ZnGaInO4 (P2/m, no. 10), substitutional Sb impurity at the Ga site (Sb(Ga)), Ga and Zn ordered in rows, charge +1, spin 1/2, about Cs symmetry, nucleus: Ga with 5 O at 1.85 to 2.24 Å, 3.43 Å from the atom with the most spin, mean of 2 alike | PBEsol on HSE06 geometries (remark: this charge is never the stable one) | spin density integrated over the atom's Voronoi cell: 0.014 electrons
bare Ru(0001), reaction Mo(NMe2)4 → Mo(NMe2)3* + NMe2* (Mo(NMe2)4 = tetrakis(dimethylamido)molybdenum), 1.01 nm² cell, gas at 10 Pa | transition-state theory on rev-vdW-DF2//r2SCAN+rVV10 (remark: this method missed its lab check on sticking probabilities; a structure isn't fully relaxed; crowded by its periodic images; the path was followed in a higher electronic state; with estimated vibrations) | lg(r_net / s⁻¹) per site, competing pathways excluded, T = 150 °C: 4.2 | lg(r_net / s⁻¹) per site, competing pathways excluded, T = 250 °C: 4.1 | lg(r_net / s⁻¹) per site, competing pathways excluded, T = 350 °C: 4.1 | lg(r_net / s⁻¹) per site, competing pathways excluded, T = 450 °C: 4.1
short-circuited capacitor of tetragonal P4mm BaTiO3(001) with TiC(001) electrodes, 16 cation planes thick, ending in TiO2 below and BaO above, rock-salt TiC strained to fit the film, abrupt single-domain model, at the bottom electrode | TASK on r2SCAN+rVV10 geometries (remark: the same calculation in r2SCAN+rVV10 missed its lab check; the electrode is strained by up to 8.2%; sensitive to the k-mesh; carriers spilled into the film in r2SCAN+rVV10, so barriers and fields reflect a pinned band edge, not the interface; includes any change in the interface's bonding) | n-type SBH difference between polarization states (away from minus toward the electrode): 0.97 eV
clean molybdenum (110) surface, reaction benzotriazole → C6H5N3* (with its ring open), 1.12 nm² cell, gas at 10 Pa | transition-state theory on rev-vdW-DF2//r2SCAN+rVV10 (remark: this method missed its lab check on sticking probabilities) | Arrhenius activation energy Ea with the adsorbed state as initial state, T = 250 °C: 0.10 eV | base-10 logarithm of the unimolecular rate constant from the adsorbed state in s⁻¹ at 250 °C: 12.3 | log10 kr (reverse reaction, kr in s⁻¹) at 250 °C: 3.7 | log10 of the reaction probability at 250 °C: 0.0
SiH3(NEt2) adsorbed on α-cristobalite SiO2(101) with 4.9 single silanols per nm², coverage 0.61 per nm², intact | r2SCAN+rVV10 | deformation energy of the surface: 0.18 eV | adsorbate distortion energy: 0.05 eV | interaction energy between the distorted adsorbate and distorted surface: -1.07 eV | dispersion component of the adsorption energy from the nonlocal correlation functional: -0.35 eV
*CCHCHCHCHO → *CCHCHCHCO + *H over Rh(211) | r2SCAN+rVV10//rev-vdW-DF2 (remark: the same calculation in rev-vdW-DF2 missed its lab check; the slab's lower magnetic state isn't used) | activation energy (Ea) relative to the adsorbed reactant state: 0.58 eV
gaseous SnMe3(CH2Ph) | PBE0-D3(BJ) | smallest Sn-C interatomic distance, central atom to ligand: 2.146 Å | upper end of the range of central Sn to ligand C distances: 2.177 Å | IAO charge on the central Sn: 1.18 e | QTAIM charge on the central Sn: 1.60 e
the aqueous cleavage of the Si-N bond of Si(NH2)3-NHSiH3 (a cluster model of silicon nitride) by water (helped by F⁻), 3 further explicit waters, etchant at 1 mol/L, associative path | LC-ωPBE-D3(BJ)/SMD//B3LYP-D4 (remark: this method missed its lab check; the change with temperature is unreliable; ωB97M-V's Si-N barriers are far below those from measured etch rates) | log10 of the reaction rate per bond in 1/s from the Eyring equation at 80 °C with 1 M etchant: -1.1
CH3CH2CH2CH3 adsorbed on the W(110) surface | rev-vdW-DF2 (remark: this method missed its lab check on binding energies) | free energy of adsorption with harmonic vibrational contributions at 200 °C and 10 Pa: 0.64 eV | free energy of adsorption with harmonic vibrational contributions at 300 °C and 10 Pa: 0.87 eV | free energy of adsorption with harmonic vibrational contributions at 400 °C and 10 Pa: 1.10 eV
HfO2(-111) (monoclinic, hydroxylated, terminal OH 2.3/nm², bridging OH 2.3/nm²), band of the antisymmetric Hf-O stretch of O bonded to three Hf (mixed with the skeletal bend at Hf bonded to Br and six O; one mode per cell) at the reacting site after the step O-H* + HfBr4 → O-HfBr3* + HBr, 1.3 nm² cell | rev-vdW-DF2 (remark: not checked against measurements; the product may have lower forms) | IR intensity per cell from the dynamic dipole normal to the surface: 89 km/mol
H-covered Si(001)-2×1, strained by +1.5% in its plane, reaction Ge2H6(g) + H* → GeH3* + GeH4(g) (exchange with a surface group; the molecule's Ge atom gives one of its own H atoms to the leaving group, and takes the surface's) at a surface Si atom, 2.44 nm² cell | ωB97M-V//r2SCAN+rVV10 (remark: not checked against measurements) | activation energy with respect to the adsorbed reactant: 1.84 eV | apparent activation energy (TS relative to the separated reactants): 1.32 eV | reverse activation barrier measured from the adsorbed final state: 1.78 eV | overall barrier height, largest energy difference between any state and a later, higher one, counting desorption: 1.84 eV
Au2Ca5 (C2/c, no. 15), r2SCAN structure, axes b < c < a | r2SCAN + Boltzmann transport with a constant relaxation time (remark: this method missed its lab check on Hall coefficients for a constant mean free path; the mean Hall coefficient's sign depends on the scattering that is assumed) | orientationally averaged weak-field ordinary Hall coefficient at 295 K: -0.453 ×10⁻¹⁰ m³/C